Calculated properties

At the r2SCAN on r2SCAN+rVV10 geometries level, a surface Ru atom (bonded to 9 Ru, and to I of the adsorbate; level with the adsorbate-free surface's top heavy atom; one of 5 alike) beside reacted SiH2I2 (split into Si (on Ru), 2 × H (on Ru) and 2 × I (on Ru)) on pristine ruthenium (0001) substrate (0.99 nm⁻² coverage) (remark: other products may be lower) shows a ground-state QTAIM charge of Ru of 0.00 e, a q_Bader(Ru) with the core hole (hole charge included) of -0.28 e and a CLS_max − CLS_min for Ru 3d5/2 over like atoms (initial state) of 0.09 eV.

At the r2SCAN+rVV10 level, lone Ru adatom on a suspended 1H-MoS2 sheet, one layer thick, strained 4% in biaxial tension, with two nearest S vacancies on opposite surfaces (adsorbed state, relaxed) shows a net Bader charge of Ru of -0.37 e, a Hirshfeld spin moment of Ru of 1.07 μB, a total magnetic moment of 0 μB and a d_min(Ru–Mo) of 2.42 Å.

According to r2SCAN on r2SCAN+rVV10 geometries, a surface Ru atom (bonded to H, 6 Al and 4 Ru; level with the adsorbate-free surface's top heavy atom; one of 2 alike) beside reacted GeH4 (split into GeH2 (on Ru) and 2 × H (on Ru)) on clean (110) surface of RuAl (1.00 nm⁻² coverage) (remark: other products may be lower) has a ground-state QTAIM charge of Ru of -1.64 e and a q_Bader(Ru) with the core hole (hole charge included) of -1.50 e.

According to r2SCAN meta-GGA, Ru_i migration in VN (No. 187) has a Q_Bader(Ru), lowest-energy state of 0.53 e, a μ(Ru) in the lowest-energy state of 0.0 μB, a relaxation volume Ω_rel of the lowest-energy state of 21.9 Å³, a closest Ru-N contact in the lowest-energy structure of 1.95 Å and a closest Ru-V contact in the lowest-energy structure of 2.13 Å.

At the r2SCAN meta-GGA level, an Ru atom dissolved interstitially in amorphous Cu50Ta50 (geometry-optimized from the largest cavities, site average) (remark: a learned potential made the glass) shows a Bader charge of Ru at the transition state of the easiest hop of -1.00 e, a Bader volume of Ru at the transition state of the easiest hop of 17.9 Å³, an atomic magnetic moment of Ru at the saddle of the minimum-barrier hop of 0.0 μB and a nearest-neighbor distance of Ru at the saddle point of the lowest-barrier hop of 2.38 Å.

At the r2SCAN meta-GGA level, an extra Ru atom in amorphous Ga2O3 (charge +3, mean over cells) (remark: a learned potential made the glass) shows a Bader atomic charge of Ru at the migration starting point of 1.50 e, a net spin moment at the start of migration of 1 μB, a distance between Ru and the closest neighboring atom in the initial configuration for migration of 1.96 Å and an E_strain(IS) of the amorphous host, migration of 5.22 eV.

At the r2SCAN meta-GGA level, an Ru atom dissolved interstitially in amorphous W39Si23N38 (geometry-optimized from the largest cavities, site average) (remark: a learned potential made the glass) shows a Bader charge of Ru at the transition state of the easiest hop of -0.01 e, a Bader volume of Ru at the transition state of the easiest hop of 16.9 Å³, an atomic magnetic moment of Ru at the saddle of the minimum-barrier hop of 0.4 μB and a nearest-neighbor distance of Ru at the saddle point of the lowest-barrier hop of 2.09 Å.

According to r2SCAN meta-GGA, an extra Ru atom in borophosphosilicate glass at a 3:2:14 ratio of B to P to Si (charge state -1, averaged over the lowest-energy site in each cell) (remark: the glass is a bond-switching model) has a net Bader charge of Ru of 0.66 e and a total magnetic moment of 2 μB.

At the r2SCAN meta-GGA level, the point defect Ru_i in Ta2N (No. 162) shows a Ru Bader charge of -1.21 e, a Ru magnetic moment of 0.0 μB, a defect relaxation volume of 16.6 Å³, a d_min(Ru-Ta) of 2.39 Å and a d_min(Ru-N) of 2.57 Å.

At the r2SCAN meta-GGA level, an Ru atom dissolved interstitially in amorphous Ta2O5 (charge state +3, averaged over the lowest-energy site in each cell) (remark: a learned potential made the glass) shows a net Bader charge of Ru of 1.55 e and a total magnetic moment of 1 μB.

At the r2SCAN meta-GGA level, an Ru atom dissolved interstitially in amorphous Ni55W45 (geometry-optimized from the largest cavities, site average) (remark: a learned potential made the glass) shows a Bader charge of Ru at the transition state of the easiest hop of -0.51 e, a Bader volume of Ru at the transition state of the easiest hop of 15.9 Å³, an atomic magnetic moment of Ru at the saddle of the minimum-barrier hop of 0.0 μB and a nearest-neighbor distance of Ru at the saddle point of the lowest-barrier hop of 2.36 Å.

According to r2SCAN meta-GGA, an Ru atom dissolved interstitially in amorphous Al3O3N (charge q = +1, average of all cells) (remark: a learned potential made the glass) has a Bader atomic charge of Ru at the migration starting point of 0.36 e, a net spin moment at the start of migration of 1 μB, a distance between Ru and the closest neighboring atom in the initial configuration for migration of 2.12 Å and an E_strain(IS) of the amorphous host, migration of 1.48 eV.

At the r2SCAN meta-GGA level, vacancy-mediated ruthenium diffusion in V2N (No. 162) (replacing vanadium, with a vanadium-site vacancy as its partner) shows a QTAIM (Bader) net atomic charge of Ru at the saddle point of -0.24 e, a μ(Ru) at the transition state of 0.0 μB, a saddle-point relaxation volume of 1.1 Å³ and a nearest ruthenium-nitrogen distance at the transition state of 2.00 Å.

According to r2SCAN+rVV10, one Ru atom on free-standing monolayer 1H-WS2 with two neighbouring S vacancies in the upper face (where it lands from above) has a net Bader charge of Ru of 0.05 e, a Hirshfeld spin moment of Ru of 1.79 μB, a total magnetic moment of 2 μB and a d_min(Ru–W) of 2.51 Å.

According to r2SCAN meta-GGA, the point defect Ru_i in alpha-Al2O3 (charge -2, atom: Ru with 4 O at 2.03 to 2.62 Å and 5 Al at 2.18 to 2.62 Å, part of the defect) has a Ru Bader charge q (ground state) of -1.41 e.